Simulation summary

## Al(C₂H₅)₃ adsorbed on Al-terminated Al₃Ti(110) precovered with 12.9 F per nm², cell cross-section 1.4 nm^2
r²SCAN+rVV10//rev-vdW-DF2 results
remark: the same calculation in rev-vdW-DF2 missed its lab check on clean surfaces; the surface itself rearranges; the search may have missed a lower arrangement of the layer; may include a further rebuilding of the surface
adsorption energy, with more negative values meaning stronger binding: -1.30 eV

## Al(C2H5)I2 adsorbed on Al/Cu-terminated θ-CuAl2(101)
r²SCAN+rVV10//rev-vdW-DF2 results
remark: the same calculation in rev-vdW-DF2 missed its lab check; some starts fell apart, so it may be short-lived
adsorption energy, with more negative values meaning stronger binding: -2.08 eV
formation energy ΔEf with respect to solid aluminum and gaseous CH₄, HI and H₂: -2.54 eV

## WCl5 adsorbed on Si-terminated tetragonal WSi2(112) precovered with 18.5 W per nm², 1.24 nm² cell
RPBE//rev-vdW-DF2 results
remark: the same calculation in rev-vdW-DF2 missed its lab check on clean surfaces; an adsorbed state may be short-lived; it may split as it lands; the layer is metastable
adsorption energy, with more negative values meaning stronger binding: -6.03 eV
ΔE_ads relative to the clean surface (positive = weaker adsorption): -4.71 eV

## SiHCl₃ on Si-terminated NiSi₂(111) with 5.2 preadsorbed CH₂CHCH₂ per nm², cell cross-section 1.15 nm^2
optB88-vdW//rev-vdW-DF2 results
remark: the same calculation in rev-vdW-DF2 missed its lab check on clean surfaces; the surface itself rearranges; the layer has a lower arrangement that the search missed; the search may have missed a lower arrangement of the layer
adsorption energy, with more negative values meaning stronger binding: -0.52 eV
ΔE_ads relative to the clean surface (positive = weaker adsorption): -0.02 eV

## CH₃CH(CH₃)OH on CO/Ru(0001) at a precoverage of 9.8 CO/nm², cell cross-section 1.02 nm^2
rev-vdW-DF2 results
remark: this method missed its lab check on clean surfaces
adsorption energy, with more negative values meaning stronger binding: -1.04 eV
ΔE_ads relative to the clean surface (positive = weaker adsorption): -0.13 eV

## ZrCp(NMe2)3 adsorbed on hydroxylated bixbyite In2O3(111), with 3.4 bridging OH per nm², undissociated, 0.56 molecules/nm²
r²SCAN+rVV10 results
remark: not checked against measurements; a bond of the surface opens
Ead (negative values indicate attraction to the surface): -1.76 eV

## N2 adsorbed on bare monoclinic HfO2(001), coverage 0.95 per nm², intact
rev-vdW-DF2//r²SCAN+rVV10 results
remark: the surface is metastable, as it has a lower form
Ead (negative values indicate attraction to the surface): -0.32 eV

## AlI₃ adsorbed on the (110) face of IrAl terminated by both aluminum and iridium and already bearing 15.6 iridium adatoms per square nanometer, cell cross-section 1.02 nm^2
rev-vdW-DF2 results
remark: this method missed its lab check on clean surfaces; a bond is so stretched that an adsorbate may be little more than its pieces; an adsorbed state may be short-lived; it may split as it lands
adsorption energy, with more negative values meaning stronger binding: -3.73 eV

## Zr(NEtMe)4 adsorbed on bare GaAs(110), undissociated, 0.55 molecules/nm²
rev-vdW-DF2//r²SCAN+rVV10 results
remark: the same calculation in r2SCAN+rVV10 missed its lab check
Ead (negative values indicate attraction to the surface): -1.55 eV

## Al(N(CH3)2)3 adsorbed on Al-terminated RuAl(100) precovered with 5.0 Cl per nm², cell cross-section 1.61 nm^2
RPBE//rev-vdW-DF2 results
remark: the same calculation in rev-vdW-DF2 missed its lab check on clean surfaces
adsorption energy, with more negative values meaning stronger binding: -1.11 eV

## SiH₃CH₃ on Si-terminated Mo₃Si(110) with 3.7 preadsorbed PF₃ per nm², cell cross-section 1.35 nm^2
r²SCAN+rVV10//rev-vdW-DF2 results
remark: the same calculation in rev-vdW-DF2 missed its lab check on clean surfaces; the layer rearranges into a higher form than its reference, and a lower one may exist
adsorption energy, with more negative values meaning stronger binding: -1.11 eV
ΔE_ads relative to the clean surface (positive = weaker adsorption): 0.43 eV

## HF adsorbed on Si-terminated C54-TiSi2(111) precovered with 15.4 F per nm², 1.36 nm² cell
RPBE//rev-vdW-DF2 results
remark: the same calculation in rev-vdW-DF2 missed its lab check on clean surfaces; the surface itself rearranges; the layer rearranges into a lower form than its reference; the layer has a lower arrangement that the search missed; may include a further rebuilding of the surface
adsorption energy, with more negative values meaning stronger binding: -0.07 eV
ΔE_ads relative to the clean surface (positive = weaker adsorption): -0.02 eV

## MoO₂Cl₂/AlN(101̄0) with Al–F capping on every top Al and N–H capping on every top N, undissociated, 1.08 molecules/nm²
ωB97M-V//r²SCAN+rVV10 results
remark: not checked against measurements
Ead (negative values indicate attraction to the surface): -0.97 eV

## I adatom on Ni-terminated δ-Ni₂Si(100) (b < a < c setting) with 5.7 CO nm⁻² preadsorbed, cell cross-section 1.05 nm^2
r²SCAN+rVV10//rev-vdW-DF2 results
remark: the same calculation in rev-vdW-DF2 missed its lab check on clean surfaces; the layer rearranges into a higher form than its reference, and a lower one may exist
adsorption energy, with more negative values meaning stronger binding: -2.62 eV
ΔE_ads relative to the clean surface (positive = weaker adsorption): 0.62 eV

## PH₃ surface species on a Ni₂Al₃(101̄1) slab with aluminum termination
RPBE//rev-vdW-DF2 results
remark: the same calculation in rev-vdW-DF2 missed its lab check
adsorption energy, with more negative values meaning stronger binding: -0.36 eV

## atomic Cl adsorbed on Si-terminated IrSi(011) (axes b < a < c) precovered with 8.9 Cl per nm², 1.57 nm² cell
rev-vdW-DF2 results
remark: this method missed its lab check on clean surfaces
adsorption energy, with more negative values meaning stronger binding: -2.65 eV
ΔE_ads relative to the clean surface (positive = weaker adsorption): 1.00 eV

## Mo(CH₂CHCH₂)₄ adsorbed on the Mo(110) surface precovered with 11.4 × 10^14 O atoms/cm², cell cross-section 1.75 nm^2
rev-vdW-DF2 results
remark: this method missed its lab check on clean surfaces; the layer has a lower arrangement that the search missed
adsorption energy, with more negative values meaning stronger binding: -1.05 eV

## SiI₂ adsorbate on a Mo/Si-terminated (110) slab of tetragonal MoSi₂
RPBE//rev-vdW-DF2 results
remark: the same calculation in rev-vdW-DF2 missed its lab check; some starts fell apart, so it may be short-lived
adsorption energy, with more negative values meaning stronger binding: -2.09 eV
ΔE_form with HI, SiH₄ and H₂ gases as the energy reference: -2.12 eV

## adsorbed HBr on rutile GeO₂(110) after fluorination to 5.6 terminal plus 5.6 bridging F per nm², undissociated, 0.93 molecules/nm²
HSE06-D3//r²SCAN+rVV10 results
remark: not checked against measurements; depends on the slab's thickness
Ead (negative values indicate attraction to the surface): -0.29 eV

## hexafluoroacetylacetone (enol) adsorbed on hydroxylated rutile SnO2(110), with 4.7 terminal OH and 4.7 bridging OH per nm², undissociated, 0.78 molecules/nm²
ωB97M-V//r²SCAN+rVV10 results
remark: not checked against measurements; depends on the slab's thickness
Ead (negative values indicate attraction to the surface): -0.84 eV

## Si2Cl6 adsorbed on bare Pd(111), coverage 0.95 per nm², intact
r²SCAN+rVV10 results
remark: this method missed its lab check; at best metastable, as a reacted form is lower in r2SCAN+rVV10
Ead (negative values indicate attraction to the surface): -1.18 eV

## IrF₆ on CH₃/Ir(211) at a precoverage of 6.4 CH₃/nm², cell cross-section 1.09 nm^2
optB88-vdW//rev-vdW-DF2 results
remark: the same calculation in rev-vdW-DF2 missed its lab check on clean surfaces
adsorption energy, with more negative values meaning stronger binding: -2.72 eV

## SiH3(NMe2) adsorbed on Cu(100), with half a layer of Cl in fourfold hollows (c(2×2)), undissociated, 0.99 molecules/nm²
rev-vdW-DF2 results
remark: not checked against measurements
Ead (negative values indicate attraction to the surface): -0.36 eV

## SiHCl₃(ads) on (Ni,Si)-terminated NiSi(111) with preadsorbed Ni (7.8 nm⁻²), cell cross-section 1.16 nm^2
RPBE//rev-vdW-DF2 results
remark: the same calculation in rev-vdW-DF2 missed its lab check on clean surfaces; an adsorbed state may be short-lived; it may split as it lands
adsorption energy, with more negative values meaning stronger binding: -0.60 eV